{"formula": "SmIrGe2", "sg": "Immm", "xc": "r2SCAN meta-GGA", "reflectance at a wavelength of 450 nm [%]": 43, "reflectance at a wavelength of 550 nm [%]": 42, "reflectance at a wavelength of 633 nm [%]": 44, "reflectance at a wavelength of 650 nm [%]": 43}